Simulation summary

According to AM05, a neutral Tl vacancy (V_Tl) in TaTlF6 (#148) (32-atom supercell, elemental reference states) (remark: doubtful: it includes the strain energy of another functional's geometry) has a formation enthalpy of 4.66 eV. According to DFT-LDA, neutral Sc on the Cu site (Sc_Cu) in Cu4ScP2 (#136) (28-atom supercell, elemental reference states) (remark: doubtful: it includes the strain energy of another functional's geometry) has a formation enthalpy of -0.68 eV. At the MACE-MPA-0 (machine-learned potential) level, Mg3InLa2PtLi (Cm) (remark: doubtful: the cell and its end members may not have kept one structure) shows a ΔE_mix vs. Amm2 Mg4La2PtLi and Amm2 In4La2PtLi of -11.43 meV per atom. At the r2SCAN meta-GGA level, a neutral Mo vacancy (V_Mo) in PtIrMo6 (#200) (32-atom supercell, elemental reference states) shows a formation enthalpy of 2.13 eV. According to DFT (PBEsol), the (0001) surface of NpCl3 (P63/m) (4.2 Å film) has a mean nearest-neighbour distance of 2.704 Å, a slab thickness between the outermost nuclei of 2.975 Å and a shortest interatomic distance of 2.704 Å. At the DFT (PBEsol) level, the (110) surface plane of Fe2CsSe3 (#63) (7.4-Å-thick slab) shows a mean nearest-neighbour distance of 2.453 Å, a slab thickness between the outermost nuclei of 5.531 Å and a shortest interatomic distance of 2.229 Å. According to SOGGA, the (100) surface plane of V3SrO8 (#12) (8.6-Å-thick slab) has an ionisation energy of 5.08 eV. At the HSE06 hybrid DFT level, a Sb atom occupying a Ge lattice site (Sb_Ge) in Sc2MgGeO6 (#146) (x_Sb = 14.3%) shows a computed largest gap near EF of 3.526 eV, a computed ε(lowest unoccupied) − ε(highest occupied) of 1.401 eV, a total magnetization of the cell of 1 μ_B and a largest atomic spin magnetic moment of 0.207 μ_B. At the HSE06 hybrid DFT level, V4Cr5 (I4/mmm) shows a computed band gap Eg of 0.00 eV. At the DFT-LDA level, a Ta atom occupying a Ti lattice site (Ta_Ti) (next to 8 Ir and 4 Ti) in Ir6MnTi5 (#10) (1 in every 10 substituted) (remark: not the ground state; doubtful: it includes the strain energy of another functional's geometry) shows a ΔE_sub of 0.78 eV. At the r2SCAN meta-GGA level, the (101) surface plane of Co3Si (#140) (4.0-Å-thick slab) shows a net spin moment of 1.25 Bohr magnetons per atom. According to DFT (PBEsol), the (010) surface of WInO4 (P21/c) (7.2 Å film) has a density of states within about 0.2 eV of the Fermi energy of 0.355 states/eV per atom.